beta-Ga₂O₃ (space group No. 12) by DFT-r2SCAN (remark: the longest shear waves are probably too slow) -> direction-averaged slow transverse sound speed 3.23 km/s, direction-averaged fast transverse sound speed 4.13 km/s